Calculated properties

tetragonal LaGaAl3 [I4mm] / HSE06 hybrid DFT / B0 75 GPa